Computed values

Formula	Space group	Case	Theory	Remark	Result
zirconium dioxide	P-3m1	N_O center, 16.7% N	r2SCAN+D3(BJ)	-	net spin moment of the cell 1 μB
ZIS	-	v_Zn⁰ center in a sheet, 28-atom cell	DFT-LDA	doubtful: the moment doesn't fit the electron count, so bands are partly filled on this k-mesh	net spin moment of the cell 1.124 μB; largest spin moment on one atom 0.207 μB
BaSrCd4P4	P-1	Ge_P center (site 1 of 2), 1 in 12	r²SCAN	doubtful	net spin moment of the cell 0.213 μB; largest spin moment on one atom 0.046 μB
Cd6S5Te	P3m1	Li substituting for Cd (site 4 of 6), 16.7% Li	PBE+D3(BJ)	doubtful	net spin moment of the cell 0.469 μB; largest spin moment on one atom 0.261 μB
ScAlN2	P4/mmm	v_Sc⁰ center, 32-atom cell	HSE	doubtful	net spin moment of the cell 0.250 μB; largest spin moment on one atom 0.256 μB
SnSi3C4	P3m1	v_Si⁰ center (site 2 of 3), under -1.5% of biaxial strain in the (0001) plane (on the ordered crystal's own axes), 32-atom cell	r²SCAN	-	net spin moment of the cell 0.062 μB; largest spin moment on one atom 0.011 μB
TiSiO4	P-6m2	Al substituting for Si, 1 in 6	PW91	doubtful: the moment doesn't fit the electron count, so bands are partly filled on this k-mesh	net spin moment of the cell 0.779 μB; largest spin moment on one atom 0.153 μB
thallium(I) oxide	-	N_O center in a sheet, 1 in 12	r²SCAN	-	net spin moment of the cell 1 μB; largest spin moment on one atom 0.639 μB
Na3ClI2	P-3m1	v_Na⁰ center (next to 3 Cl and 3 I), 24-atom cell	DFT-LDA	doubtful: the moment doesn't fit the electron count, so bands are partly filled on this k-mesh	net spin moment of the cell 0.549 μB; largest spin moment on one atom 0.134 μB
Ge3Si3N8	R3	In_Ge center, 1 in 6	DFT-LDA	doubtful	net spin moment of the cell 0.948 μB; largest spin moment on one atom 0.182 μB
KCoO2	Cmme	Mn substituting for Co, 1 in 8	DFT-LDA	doubtful	net spin moment of the cell 0.306 μB; largest spin moment on one atom 2.230 μB
Cd4MnTe5	I-4	neutral Cd-on-Te antisite (next to 4 Cd), 30-atom cell	HSE	-	net spin moment of the cell 13 μB; largest spin moment on one atom 4.416 μB
W3MoS7Se	P3m1	Sb_Se center, 1 in 4	PBE+D3(BJ)	doubtful: the moment doesn't fit the electron count, so bands are partly filled on this k-mesh	net spin moment of the cell 0.625 μB; largest spin moment on one atom 0.064 μB
Sn2S3Se	P1	Nb substituting for Sn (site 3 of 4), 1 in 8	DFT-LDA	doubtful: the moment doesn't fit the electron count, so bands are partly filled on this k-mesh	net spin moment of the cell 0.515 μB; largest spin moment on one atom 0.194 μB
InGaAl2O6	R3	neutral Al vacancy (site 1 of 2), 40-atom cell	r²SCAN	-	net spin moment of the cell 2.999 μB; largest spin moment on one atom 0.456 μB
LiCl	P3m1	Se substituting for Cl, 1 in 18	TASK	-	net spin moment of the cell 1 μB; largest spin moment on one atom 0.384 μB
calcium fluoride	I4/mmm	Sc_Ca center, under +1% of biaxial strain in the (001) plane, 1 in 8	GGA-PBE	-	net spin moment of the cell 0.989 μB; largest spin moment on one atom 0.683 μB
willemite-II silicon nitride	I-43d	v_N⁰ center, 28-atom cell	GGA-PBEsol	-	net spin moment of the cell 1 μB; largest spin moment on one atom 0.043 μB
phenacite-type germanium nitride	-	H_i⁰ center, 28-atom cell	GGA-PBE	doubtful	net spin moment of the cell 0.372 μB; largest spin moment on one atom 0.010 μB
In3GaAl2N6	P3m1	v_N⁰ center (site 2 of 6), 36-atom cell	DFT-LDA	doubtful	net spin moment of the cell 0.123 μB; largest spin moment on one atom 0.030 μB
rock-salt sodium fluoride	Fm-3m	Zn_Na center, 1 in 16	GGA-PBEsol	-	net spin moment of the cell 1 μB; largest spin moment on one atom 0.388 μB
alumotantite (aluminum tantalate)	-	v_Ta⁰ center, 48-atom cell	r²SCAN	-	net spin moment of the cell 5 μB; largest spin moment on one atom 1.027 μB
In2AlGaP2As2	Fmm2	Fe substituting for Al, 1 in 4	r²SCAN	-	net spin moment of the cell 5 μB; largest spin moment on one atom 3.502 μB
InGa3S4	P3m1	Si substituting for Ga (site 1 of 3), 1 in 12	DFT-LDA	doubtful	net spin moment of the cell 0.000 μB; largest spin moment on one atom 0.000 μB
Mg2HfSiAs4	I-4	In_Si center, 1 in 4	HSE	doubtful	net spin moment of the cell 1 μB
GeSi2N4	Pm	C substituting for N (site 3 of 8), 12.5% C	GGA-PBE	-	net spin moment of the cell 1 μB; largest spin moment on one atom 0.353 μB
Sc3InN4	I4/mmm	neutral Sc vacancy (site 1 of 2), 32-atom cell	GGA-PBE	doubtful: the moment doesn't fit the electron count, so bands are partly filled on this k-mesh	net spin moment of the cell 1.131 μB; largest spin moment on one atom 0.099 μB
InAlAsP	P3m1	Sn_As center, 1 in 9	mBJ	doubtful	net spin moment of the cell 0.992 μB
B20 CoSi	P213	Mn substituting for Co, 1 in 16	GGA-PBEsol	doubtful: the moment doesn't fit the electron count, so bands are partly filled on this k-mesh	net spin moment of the cell 1.482 μB; largest spin moment on one atom 0.520 μB
Sc2InAl2N5	Cm	v_N⁰ center (next to 2 Al, 2 In and 2 Sc), 30-atom cell	r²SCAN	doubtful: the moment doesn't fit the electron count, so bands are partly filled on this k-mesh	net spin moment of the cell 0.625 μB; largest spin moment on one atom 0.049 μB
LaYAl2O6	Imm2	Pb substituting for Al, 1 in 8	RPBE	-	net spin moment of the cell 1 μB; largest spin moment on one atom 0.265 μB
In3GaN4	P3m1	v_N⁰ center (site 2 of 4), 32-atom cell	GGA-PBEsol	doubtful	net spin moment of the cell 0.397 μB; largest spin moment on one atom 0.026 μB